Simulation summary

At the DFT-r2SCAN level, Sc$_{4}$RhGe$_{8}$ (Pmm2, #25) shows a plasma frequency of 3.78 eV, a rms Fermi velocity of 5.17 ×10⁵ m/s, a resistivity times mean free path of 19.2 ×10⁻¹⁶ Ω m², a lowest plasma frequency of 2.09 eV, a highest plasma frequency of 4.74 eV and a resistivity times mean free path along best axis of 12.4 ×10⁻¹⁶ Ω m².

According to DFT-r2SCAN, Cu$_{12}$Ga$_{3}$Ge (P4/mmm, #123) has a plasma frequency of 7.84 eV, a rms Fermi velocity of 10.0 ×10⁵ m/s, a resistivity times mean free path of 8.28 ×10⁻¹⁶ Ω m², a lowest plasma frequency of 7.48 eV, a highest plasma frequency of 8.02 eV and a resistivity times mean free path along best axis of 7.84 ×10⁻¹⁶ Ω m².

At the DFT-r2SCAN level, Ca$_{6}$MgAu$_{2}$ (Immm, #71) shows a plasma frequency of 2.60 eV, a rms Fermi velocity of 3.17 ×10⁵ m/s, a resistivity times mean free path of 25.1 ×10⁻¹⁶ Ω m², a lowest plasma frequency of 2.28 eV, a highest plasma frequency of 3.05 eV and a resistivity times mean free path along best axis of 19.5 ×10⁻¹⁶ Ω m².

According to DFT-r2SCAN, CoCuSb2 (P-3m1) has a plasma frequency of 5.33 eV, a rms Fermi velocity of 5.46 ×10⁵ m/s, a resistivity times mean free path of 10.3 ×10⁻¹⁶ Ω m², a lowest plasma frequency of 4.16 eV, a highest plasma frequency of 5.82 eV and a resistivity times mean free path along best axis of 8.78 ×10⁻¹⁶ Ω m².

According to DFT-r2SCAN, La$_{4}$AgGa$_{3}$ (P4/mmm, #123) has a plasma frequency of 2.68 eV, a rms Fermi velocity of 3.31 ×10⁵ m/s, a resistivity times mean free path of 27.2 ×10⁻¹⁶ Ω m², a lowest plasma frequency of 2.51 eV, a highest plasma frequency of 2.98 eV and a resistivity times mean free path along best axis of 23.7 ×10⁻¹⁶ Ω m².

At the DFT-r2SCAN level, BaNiRh$_{2}$ (R$\bar{3}$m, #166) shows a plasma frequency of 2.83 eV, a rms Fermi velocity of 3.02 ×10⁵ m/s, a resistivity times mean free path of 21.8 ×10⁻¹⁶ Ω m², a lowest plasma frequency of 0.41 eV, a highest plasma frequency of 3.45 eV and a resistivity times mean free path along best axis of 14.6 ×10⁻¹⁶ Ω m².

According to DFT-r2SCAN, Ni5Ga2Sb (I4/mmm) has a plasma frequency of 3.93 eV, a rms Fermi velocity of 4.00 ×10⁵ m/s, a resistivity times mean free path of 13.8 ×10⁻¹⁶ Ω m², a lowest plasma frequency of 3.32 eV, a highest plasma frequency of 4.20 eV and a resistivity times mean free path along best axis of 12.1 ×10⁻¹⁶ Ω m².

According to r²SCAN+rVV10, CuHTe (P$\bar{1}$, #2) has a plasma frequency of 4.84 eV, a rms Fermi velocity of 8.72 ×10⁵ m/s, a resistivity times mean free path of 19.7 ×10⁻¹⁶ Ω m², a lowest plasma frequency of 0.23 eV, a highest plasma frequency of 7.08 eV and a resistivity times mean free path along best axis of 11.1 ×10⁻¹⁶ Ω m².

According to DFT-r2SCAN, V5Ru2Rh (I4/mmm) has a plasma frequency of 4.16 eV, a rms Fermi velocity of 2.94 ×10⁵ m/s, a resistivity times mean free path of 10.3 ×10⁻¹⁶ Ω m², a lowest plasma frequency of 4.11 eV, a highest plasma frequency of 4.25 eV and a resistivity times mean free path along best axis of 10.1 ×10⁻¹⁶ Ω m².

According to DFT-r2SCAN, CeNi$_{5}$ (P6/mmm, #191) has a plasma frequency of 3.42 eV, a rms Fermi velocity of 2.71 ×10⁵ m/s, a resistivity times mean free path of 12.9 ×10⁻¹⁶ Ω m², a lowest plasma frequency of 3.10 eV, a highest plasma frequency of 3.99 eV and a resistivity times mean free path along best axis of 9.37 ×10⁻¹⁶ Ω m².

According to DFT-r2SCAN, Li3TcH6 (Pnnm) has a plasma frequency of 1.27 eV, a rms Fermi velocity of 1.82 ×10⁵ m/s, a resistivity times mean free path of 79.3 ×10⁻¹⁶ Ω m², a lowest plasma frequency of 0.59 eV, a highest plasma frequency of 2.00 eV and a resistivity times mean free path along best axis of 31.0 ×10⁻¹⁶ Ω m².

According to DFT-r2SCAN, Mn$_{3}$RhP$_{2}$ (Pmc2$_{1}$, #26) has a plasma frequency of 1.99 eV, a rms Fermi velocity of 2.10 ×10⁵ m/s, a resistivity times mean free path of 28.4 ×10⁻¹⁶ Ω m², a lowest plasma frequency of 1.62 eV, a highest plasma frequency of 2.19 eV and a resistivity times mean free path along best axis of 24.2 ×10⁻¹⁶ Ω m².